At the r²SCAN level, an O atom (bonded to 3 In and 1 Zn; 3.58 Å from the defect) at an O vacancy (charge +2; the missing O was bonded to 3 In; nearest metals In at 1.9 Å, In at 2.1 Å, In at 3.0 Å, In at 3.6 Å and In at 3.7 Å) in amorphous In-Zn-O with In:Zn = 5:1 (remark: such values missed their lab check; a learned potential made the glass; includes a lasting rearrangement of the glass) shows a ¹⁷O C_Q of -2.81 MHz and an asymmetry ηQ of the quadrupole coupling tensor of 0.89.

At the r²SCAN level, an O atom (bonded to 2 Ga and 1 Zn; 3.35 Å from the defect) at interstitial H (charge -1; as a hydroxyl; nearest metals Ga at 2.5 Å, Zn at 2.5 Å, Ga at 2.5 Å, Ga at 2.7 Å and Ga at 2.8 Å) in amorphous Ga-Zn-O with Ga:Zn = 2:1 (remark: such values missed their lab check; a learned potential made the glass; metals trap two of the electrons) shows a ¹⁷O C_Q of 5.30 MHz and an asymmetry ηQ of the quadrupole coupling tensor of 0.75.

At the r²SCAN level, an O atom (bonded to 3 Ga at 1.82 to 1.93 Å) in amorphous Ga-Zn-O with Ga:Zn = 5:1 (quenched, defect-free, sample ID 7) (remark: such values missed their lab check; a learned potential made the glass) shows a ¹⁷O C_Q of 6.38 MHz and an asymmetry ηQ of the quadrupole coupling tensor of 0.14.

At the r²SCAN level, an O atom (bonded to 1 Ga and 3 Zn at 1.97 to 2.00 Å) in amorphous Ga-Zn-O with Ga:Zn = 1:2 (quenched, defect-free, sample ID 6) (remark: such values missed their lab check; a learned potential made the glass) shows a ¹⁷O C_Q of -1.95 MHz and an asymmetry ηQ of the quadrupole coupling tensor of 0.51.

According to LAK on r2SCAN geometries, an O atom (bonded to 3 Ga; 2.53 Å from the defect) at an O vacancy holding two H (charge 0; as two H on metals; the missing O was bonded to 3 Ga; nearest metals Ga at 1.9 Å, Ga at 1.9 Å, Ga at 2.1 Å, Ga at 3.1 Å and Ga at 3.6 Å) in amorphous In-Ga-O with In:Ga = 1:5 (remark: such values missed their lab check; a learned potential made the glass) has a ¹⁷O C_Q of 4.91 MHz.

According to LAK on r2SCAN geometries, an O atom (neighbours Ga at 1.88 Å (which has 5 O), Zn at 1.93 Å (4 O), In at 2.13 Å (5 O); 1.88 Å from the defect) at an O vacancy (charge +2; the missing O was bonded to 2 In and 1 Zn; nearest metals Zn at 2.2 Å, In at 2.3 Å, In at 2.9 Å, Ga at 3.0 Å and In at 3.6 Å) in a-In–Ga–Zn–O with cation ratio In:Ga:Zn = 10:1:1 (remark: such values missed their lab check; a learned potential made the glass) has a ¹⁷O C_Q of 3.21 MHz and an asymmetry ηQ of the quadrupole coupling tensor of 0.56.

According to r²SCAN, an O atom (bonded to 2 Ga and 2 Zn; 3.12 Å from the defect) at an O vacancy with one H 4.0 Å away (charge -1; as H on metal; the missing O was bonded to 2 Ga and 2 Zn; the metals nearest to the vacant site are Ga at 1.3 Å, Zn at 1.8 Å, Zn at 2.1 Å, Zn at 3.2 Å and Zn at 3.4 Å) in amorphous Ga-Zn-O with Ga:Zn = 1:1 (remark: such values missed their lab check; a learned potential made the glass; metals trap two of the electrons) has a ¹⁷O C_Q of -1.95 MHz and an asymmetry ηQ of the quadrupole coupling tensor of 0.65.

According to HSE06 on r2SCAN geometries, an O atom (bonded to 3 In at 2.04 to 2.07 Å) in a-In–Ga–Zn–O with cation ratio In:Ga:Zn = 1:2:1 (quenched, defect-free, sample ID 8) (remark: such values missed their lab check; a learned potential made the glass) has a ¹⁷O C_Q of 4.04 MHz.

At the r²SCAN level, an O atom (bonded to 3 In and 1 Zn; 3.28 Å from the defect) at an O vacancy holding one H (charge +1; as H on metal; the missing O was bonded to 3 In and 1 Zn; nearest metals Zn at 2.0 Å, In at 2.3 Å, In at 2.4 Å, In at 2.8 Å and In at 2.8 Å) in a-In–Ga–Zn–O with cation ratio In:Ga:Zn = 5:1:6 (remark: such values missed their lab check; a learned potential made the glass) shows a ¹⁷O C_Q of -1.89 MHz and an asymmetry ηQ of the quadrupole coupling tensor of 0.23.

At the LAK on r2SCAN geometries level, an O atom (bonded to 2 In and 1 Ga; to 1 In and 2 Ga without the defect; 3.01 Å from the defect) at an O vacancy (charge 0; the missing O was bonded to 3 Ga; nearest metals Ga at 1.4 Å, Ga at 1.6 Å, Ga at 2.3 Å, In at 3.2 Å and In at 3.7 Å) in amorphous In-Ga-O with In:Ga = 1:2 (remark: such values missed their lab check; a learned potential made the glass; includes a lasting rearrangement of the glass) shows a ¹⁷O C_Q of 2.72 MHz.

According to HSE06 on r2SCAN geometries, an O atom (bonded to 3 In; 3.87 Å from the defect) at an O vacancy (charge +2; the missing O was bonded to 3 In and 1 Ga; nearest metals In at 2.0 Å, In at 2.0 Å, Ga at 2.2 Å, In at 2.6 Å and Ga at 3.7 Å) in amorphous In-Ga-O with In:Ga = 3:1 (remark: such values missed their lab check; a learned potential made the glass) has a ¹⁷O C_Q of 5.22 MHz.

At the LAK on r2SCAN geometries level, an O atom (neighbours Ga at 1.88 Å (which has 5 O), Zn at 1.88 Å (4 O), Zn at 1.92 Å (4 O); 3.15 Å from the defect) at interstitial H (charge -1; as H on metal; nearest metals Zn at 1.6 Å, Zn at 1.9 Å, Zn at 2.7 Å, Ga at 2.9 Å and Zn at 3.3 Å) in a-In–Ga–Zn–O with cation ratio In:Ga:Zn = 1:3:6 (remark: such values missed their lab check; a learned potential made the glass; usually not the lowest form at this charge; includes a lasting rearrangement of the glass) shows a ¹⁷O C_Q of 5.48 MHz and an asymmetry ηQ of the quadrupole coupling tensor of 0.10.

At the LAK on r2SCAN geometries level, an O atom (bonded to 4 In; 3.27 Å from the defect) at an O vacancy (charge 0; the missing O was bonded to 4 In; nearest metals In at 2.0 Å, In at 2.0 Å, In at 2.5 Å, In at 2.6 Å and In at 3.3 Å) in amorphous In-Zn-O with In:Zn = 2:1 (remark: such values missed their lab check; a learned potential made the glass; it may ionize in a larger cell; includes a lasting rearrangement of the glass) shows a ¹⁷O C_Q of 2.09 MHz.

According to LAK on r2SCAN geometries, an O atom (bonded to 2 In, 1 Ga and 1 Zn; 3.44 Å from the defect) at interstitial H (charge -1; as H on metal; nearest metals In at 1.8 Å, Ga at 1.9 Å, Ga at 2.3 Å, In at 2.6 Å and Ga at 3.7 Å) in amorphous In-Ga-Zn oxide (In:Ga:Zn = 3:2:1) (remark: such values missed their lab check; a learned potential made the glass; usually not the lowest form at this charge; includes a lasting rearrangement of the glass; the sign means little, as η is near 1) has a ¹⁷O C_Q of -3.20 MHz.

At the HSE06 on r2SCAN geometries level, an O atom (bonded to 4 Zn at 1.93 to 2.07 Å) in amorphous In-Zn-O with In:Zn = 1:3 (quenched, defect-free, sample ID 7) (remark: such values missed their lab check; a learned potential made the glass) shows a ¹⁷O C_Q of -1.42 MHz.

At the LAK on r2SCAN geometries level, an O atom (bonded to 1 In and 2 Ga; 3.26 Å from the defect) at interstitial H (charge -1; as a hydroxyl; nearest metals Ga at 2.4 Å, Zn at 2.4 Å, Ga at 2.5 Å, Ga at 2.5 Å and In at 2.8 Å) in a-In–Ga–Zn–O with cation ratio In:Ga:Zn = 1:4:1 (remark: such values missed their lab check; a learned potential made the glass; metals trap two of the electrons, and in HSE06 such forms are almost never as stable as charge +1) shows a ¹⁷O C_Q of 3.95 MHz.

At the HSE06 on r2SCAN geometries level, an O atom (bonded to 3 Ga; 2.68 Å from the defect) at interstitial H (charge -1; as H on metal; nearest metals Ga at 1.6 Å, Ga at 2.0 Å, Ga at 2.7 Å, Ga at 2.9 Å and Ga at 2.9 Å) in amorphous Ga2O3 (remark: such values missed their lab check; a learned potential made the glass; usually not the lowest form at this charge) shows a ¹⁷O C_Q of 5.52 MHz.

At the r²SCAN level, an O atom (bonded to 1 In, 1 Ga and 1 Zn; 1.65 Å from the defect) at interstitial H (charge +1; as a hydroxyl; nearest metals Zn at 2.2 Å, In at 2.4 Å, In at 2.6 Å, Ga at 2.6 Å and In at 2.9 Å) in a-In–Ga–Zn–O with cation ratio In:Ga:Zn = 3:1:1 (remark: such values missed their lab check; a learned potential made the glass) shows a ¹⁷O C_Q of -4.41 MHz and an asymmetry ηQ of the quadrupole coupling tensor of 0.77.

At the LAK on r2SCAN geometries level, an O atom (bonded to 3 In and 1 Zn; 3.92 Å from the defect) at an O vacancy (charge 0; the missing O was bonded to 2 Ga and 1 Zn; nearest metals Ga at 1.3 Å, Zn at 1.9 Å, Ga at 2.7 Å, Zn at 2.8 Å and In at 3.4 Å) in a-In–Ga–Zn–O with cation ratio In:Ga:Zn = 2:1:2 (remark: such values missed their lab check; a learned potential made the glass; includes a lasting rearrangement of the glass) shows a ¹⁷O C_Q of -1.74 MHz.

At the LAK on r2SCAN geometries level, an O atom (bonded to 4 Zn; 3.34 Å from the defect) at an O vacancy holding two H (charge 0; as two H on metals; the missing O was bonded to 4 Zn; nearest metals Zn at 1.6 Å, Zn at 2.1 Å, Zn at 2.1 Å, Zn at 2.7 Å and Zn at 3.5 Å) in amorphous Ga-Zn oxide (Ga:Zn = 1:5) (remark: such values missed their lab check; a learned potential made the glass; includes a lasting rearrangement of the glass) shows a ¹⁷O C_Q of -1.74 MHz.

According to HSE06 on r2SCAN geometries, an O atom (bonded to 2 In and 1 Ga; 3.22 Å from the defect) at an O vacancy (charge 0; the missing O was bonded to 2 In and 1 Ga; nearest metals Ga at 1.6 Å, In at 2.0 Å, In at 2.3 Å, In at 3.6 Å and In at 3.7 Å) in amorphous In-Ga-O with In:Ga = 1:1 (remark: such values missed their lab check; a learned potential made the glass) has a ¹⁷O C_Q of 4.07 MHz.

According to HSE06 on r2SCAN geometries, an O atom (bonded to 1 In, 1 Ga and 1 Zn; 3.23 Å from the defect) at interstitial H (charge -1; as a hydroxyl; nearest metals In at 2.4 Å, Ga at 2.5 Å, In at 2.8 Å, In at 2.8 Å and In at 3.2 Å) in a-In–Ga–Zn–O with cation ratio In:Ga:Zn = 2:1:1 (remark: such values missed their lab check; a learned potential made the glass; it may ionize in a larger cell; metals trap two of the electrons, and in HSE06 such forms are almost never as stable as charge +1; includes a lasting rearrangement of the glass) has a ¹⁷O C_Q of -5.55 MHz.

At the r²SCAN level, an O atom (bonded to 1 In and 3 Zn at 1.94 to 2.24 Å) in amorphous In-Zn oxide (In:Zn = 1:2) (defect-free, quenched sample 6) (remark: such values missed their lab check; a learned potential made the glass) shows a ¹⁷O C_Q of 3.82 MHz and an asymmetry ηQ of the quadrupole coupling tensor of 0.50.

According to r²SCAN, an O atom (bonded to 1 In and 3 Zn at 1.99 to 2.22 Å) in a-In–Ga–Zn–O with cation ratio In:Ga:Zn = 4:1:1 (quenched, defect-free, sample ID 5) (remark: such values missed their lab check; a learned potential made the glass) has a ¹⁷O C_Q of -1.79 MHz and an asymmetry ηQ of the quadrupole coupling tensor of 0.65.